{"formula": "monoclinic ZrO₂", "case": "pair made of C incorporated on the O sublattice and La incorporated on the Zr sublattice, q = +3, 3-fold coordinated O site, host O–Zr bond lengths 2.05–2.16 Å", "xc": "DFT-r2SCAN", "Bader effective charge of an individual Zr atom at a distance of 3.2 Å from the defect center [e]": 2.62, "Bader effective charge of an individual Zr atom at a distance of 3.3 Å from the defect center [e]": 2.62, "average net Bader charge of 2 oxygen atoms at a distance of 3.3 Å from the defect centre [e]": -1.30, "Bader effective charge of an individual O atom at a distance of 3.5 Å from the defect center [e]": -1.32, "Bader effective charge of an individual O atom at a distance of 3.6 Å from the defect center [e]": -1.34, "Bader effective charge of an individual O atom at a distance of 3.7 Å from the defect center [e]": -1.34}
{"formula": "hexagonal La₂O₃(0001) hydroxylated to 10.0 OH groups/nm²", "case": "Zr atom (in C6H16N2Zr; bonded to 2 N, and to 3 O of the surface) of the adsorbed product of the step O-H* + O-Zr(NEtMe)3* → (O)2Zr(NEtMe)2* + HNEtMe (earlier: Zr(NEtMe)4 binds at O-H and loses NEtMe as HNEtMe), surface coverage 0.83 nm⁻²", "xc": "r²SCAN on r²SCAN+rVV10 geometries", "remark": "one of several forms of this termination; the surface is metastable, as it has a lower form; the product may have lower forms; a little less sure, as it converged slowly", "Bader charge on Zr in the core-hole state, including the charge of the hole [e]": 2.45, "Bader electrons gained by the adsorbate upon core-hole creation (overestimates the charge transfer)": 0.53}
{"formula": "tetragonal tungsten silicide WSi₂", "sg": "No. 139", "case": "Zr incorporated on the W sublattice", "xc": "DFT-r2SCAN", "QTAIM atomic charge q(Zr) [e]": 1.16, "Zr site moment, m(Zr) [μ_B]": 0, "relaxation volume [Å3]": 7.6, "d_min(Zr-Si) [Å]": 2.63, "d_min(Zr-W) [Å]": 3.24}
{"formula": "HfZrO4", "sg": "Pc", "case": "La on Hf's site next to Ta on Hf's site, polar orthorhombic phase, Hf and Zr in alternate (001) planes, charge 0", "xc": "DFT-r2SCAN", "Bader effective charge of an individual Zr atom at a distance of 3.4 Å from the defect center [e]": 2.66, "average net Bader charge of 2 oxygen atoms at a distance of 3.7 Å from the defect centre [e]": -1.32, "Bader effective charge of an individual O atom at a distance of 3.9 Å from the defect center [e]": -1.33, "Bader effective charge of an individual O atom at a distance of 4.0 Å from the defect center [e]": -1.32, "Bader effective charge of an individual O atom at a distance of 4.1 Å from the defect center [e]": -1.33}
{"formula": "hexagonal niobium silicide NbSi₂", "sg": "No. 180", "case": "vacancy-mediated Zr diffusion, Nb-site substitutional–vacancy pair, vacancy also on the Nb site", "xc": "DFT-r2SCAN", "net Bader charge of the Zr atom in the transition state [e]": 1.31, "local magnetic moment on Zr in the transition state [μ_B]": 0, "relaxation volume at the saddle point [Å3]": 10.0, "shortest Zr-Si interatomic distance at the saddle point [Å]": 2.61, "shortest Zr-Nb interatomic distance at the saddle point [Å]": 3.24}
{"formula": "clean anatase TiO₂(101)", "case": "Zr atom (bonded to 4 Cl, and to 3 O of the surface) of intact adsorbed ZrCl4, surface coverage 0.86 nm⁻²", "xc": "r²SCAN on r²SCAN+rVV10 geometries", "ground-state Bader charge of Zr [e]": 2.50, "Bader charge on Zr in the core-hole state, including the charge of the hole [e]": 2.46, "Bader electrons gained by the adsorbate upon core-hole creation (overestimates the charge transfer)": 0.45}
{"formula": "bare GaAs(110)", "case": "Zr atom (bonded to 3 N and 5 C, and to As of the surface) of intact adsorbed ZrCp(NMe2)3, coverage 0.74 per nm²", "xc": "r²SCAN on r²SCAN+rVV10 geometries", "ground-state Bader charge of Zr [e]": 2.24, "Bader charge on Zr in the core-hole state, including the charge of the hole [e]": 2.09, "Bader electrons gained by the adsorbate upon core-hole creation (overestimates the charge transfer)": 0.25}
{"formula": "RhSi", "sg": "Pnma", "case": "Zr on Si's site", "xc": "DFT-r2SCAN", "QTAIM atomic charge q(Zr) [e]": 1.72, "Zr site moment, m(Zr) [μ_B]": 0, "relaxation volume [Å3]": 11.1, "d_min(Zr-Rh) [Å]": 2.54, "d_min(Zr-Si) [Å]": 2.83}
{"formula": "Nb4N3", "sg": "I4/mmm", "case": "Zr migration by the vacancy mechanism, on Nb's site, paired with a vacancy of Nb", "xc": "DFT-r2SCAN", "net Bader charge of the Zr atom in the transition state [e]": 1.53, "local magnetic moment on Zr in the transition state [μ_B]": 0, "relaxation volume at the saddle point [Å3]": 1.2, "shortest Zr-N interatomic distance at the saddle point [Å]": 2.17, "shortest Zr-Nb interatomic distance at the saddle point [Å]": 2.82}
{"formula": "one Zr atom on free-standing monolayer 1T-HfSe2 with one Se vacancy in the upper face", "case": "where it lands from below", "xc": "r²SCAN+rVV10", "Bader effective charge of Zr, positive for electron loss [e]": 1.06, "local magnetic moment on the Zr atom from Hirshfeld partitioning [μ_B]": 0.00, "N↑ − N↓ [μ_B]": 0.0, "d_min(Zr–Se) [Å]": 2.53, "d_min(Zr–Hf) [Å]": 3.11}